Simulation summary

At the r²SCAN shifted to the HSE06 gap level, KUO3I (space group P21/m) shows a refractive index at long wavelengths of 2.02, an electronic permittivity of 4.06, a refractive index at 589 nm of 2.17, a birefringence at long wavelengths of 0.179, a birefringence at 589 nm of 0.359 and an onset of direct absorption at 1 per μm of 2.62 eV.

At the r²SCAN+rVV10 shifted to the HSE06 gap level, Ba3Po2Se (space group P-3m1) shows a refractive index at long wavelengths of 2.39, an electronic permittivity of 5.73, a refractive index at 589 nm of 2.64, a birefringence at long wavelengths of 0.008, a birefringence at 589 nm of 0.007 and an onset of direct absorption at 1 per μm of 2.50 eV.